First-principles data

At the RPBE level, a neutral Al vacancy (V$_{\mathrm{Al}}$) in aluminum arsenide (32-atom supercell) (remark: doubtful: the moment doesn't fit the electron count, so bands are partly filled on this k-mesh) shows a total spin moment m$_{s}$ of the cell of 1.889 μ_B and a maximum local spin moment of 0.138 μ_B.
According to LDA, the (110) surface of thortveitite-type indium germanate (15.7 Å thick film) has a VBM depth below vacuum of 7.67 eV.
According to PBE, ordered Y$_{2}$Sc$_{0.5}$In$_{0.5}$N$_{3}$ (Cm, #8) has an average nearest-neighbor distance around Sc (CN = 6) of 2.344 angstrom and an average nearest-neighbor distance around Y (CN = 6) of 2.417 angstrom.
At the HSE06 level, the (11$\bar{2}$0) surface of wurtzite gallium arsenide (P6$_{3}$mc, #186) (8.0 Å thick film) shows a computed min. direct gap of 2.376 eV. As measured, bulk GaAs (sphalerite, F-43m) has a band gap of 1.43 eV (at Γ).
According to PBEsol, the (10$\bar{1}$0) surface of WZ indium arsenide (3.7 Å thick film) has a VBM depth below vacuum of 5.08 eV. In the lab, InAs (F-43m) shows an ionisation energy of 5.3 eV (photoemission threshold).
At the PBEsol level, PbSnTe$_{2}$ (Pmma, #51) shows a lattice parameter a of 7.804 angstrom, a b of 4.415 angstrom and a unit cell dimension c of 7.607 angstrom.
According to PBEsol, substitutional Ta on the W site (Ta$_{\mathrm{W}}$) in WMo$_{5}$ (P2/m, #10) (with 25% tantalum) has an average DOS within approximately ±0.4 eV of the Fermi level of 0.558 states/eV per atom.
At the WC level, a neutral Si vacancy (V$_{\mathrm{Si}}$) in ordered Sn$_{0.2}$Si$_{0.8}$C (I$\bar{4}$, #82) (30-atom supercell) shows a total spin moment m$_{s}$ of the cell of 2 μ_B and a maximum local spin moment of 0.464 μ_B.
According to BLYP+D3(BJ), Ga3As2Sb (Imm2) (remark: doubtful: it includes the strain energy of another functional's geometry) has a ΔE$_{f}$ of -0.27 eV/atom.
At the PBEsol level, Sn substituting for Al in LaYAl2O6 (R32) (1 in 8) shows a lattice parameter a of 5.396 angstrom, a unit cell dimension c of 13.04 angstrom, an average distance from the dopant site to its 6 nearest neighbors of 2.132 angstrom and a change in average atomic volume of 4.164 %.
According to MACE-MPA-0+D3(BJ) (machine-learned potential), substitutional P on the Si site (P$_{\mathrm{Si}}$) (site 1 of 5) in SnSi$_{5}$C$_{6}$ (P3m1, #156) (site fraction 1/15) has a ΔE$_{sub}$ of 1.10 eV.
At the PBE level, a neutral O vacancy (V$_{\mathrm{O}}$) (next to 1 Ti) in orthorhombic perovskite barium titanate (30-atom supercell, elemental reference states) shows a formation energy of 5.31 eV.